Simulation summary

Crystal & Space group & System & Functional & Remark & Result \\
\hline
ZnCd$_2$S$_2$Te (11$\bar{2}$0) & P3m1 & 10.4 Å film & r²SCAN+D3(BJ) & - & electron affinity 4.0 eV \\
AlB2-type zirconium diboride & P6/mmm & $\mathrm{S_{B}}$, 1 in 16 & PBEsol & - & substitution energy 3.7 eV \\
InGeS$_3$ & - & $\mathrm{Te_{S}}$ in a sheet, 16.7% Te & r2SCAN & doubtful & E$_{vac}$ − E$_{VBM}$ 6.4 eV \\
Sc5As3 & P63/mcm & neutral Sc vacancy (15-fold site), 48-atom cell & PBEsol & - & electronic DOS in a window of about ±0.4 eV centered on the Fermi energy 0.781 states/eV per atom \\
Pt$_2$SnNbS$_8$ & C2/m & - & optB88-vdW & doubtful: the average over energy may be far from the value at the Fermi level itself, and can even change the other way & electronic DOS in a window of about ±0.4 eV centered on the Fermi energy 0.216 states/eV per atom \\
YLaSbO$_2$ (100) & I4mm & 7.8 Å film & r2SCAN & doubtful & electronic DOS in a window of about ±0.2 eV centered on the Fermi energy 0.197 states/eV per atom \\
Ga$_2$Mg$_5$Ca & Immm & - & HSE06 & - & electronic DOS in a window of about ±0.2 eV centered on the Fermi energy 0.306 states/eV per atom \\
NbWSi2C4 & P3m1 & - & r2SCAN & - & electronic DOS in a window of about ±0.2 eV centered on the Fermi energy 0.325 states/eV per atom \\
Nb$_3$ZrMg$_4$N$_8$ & R$\bar{3}$m & neutral $\mathrm{V_{Nb}}$, 32-atom cell, from the pure elements & PBEsol & - & defect formation energy 5.3 eV \\
AuPd$_2$Y$_3$Mg$_3$ (10$\bar{1}$0) & P$\bar{6}$2m & 12.9 Å film & r²SCAN+SOC & - & vacuum work function 3.2 eV \\
Cu$_{13}$Pt$_2$ (010) & P$\bar{1}$ & 10.7 Å film & PBEsol & - & vacuum work function 4.8 eV \\
PdPt$_5$Ge$_2$Si & Cm & neutral $\mathrm{Pt_{Ge}}$, 27-atom cell & PBEsol & - & electronic DOS in a window of about ±0.4 eV centered on the Fermi energy 0.421 states/eV per atom \\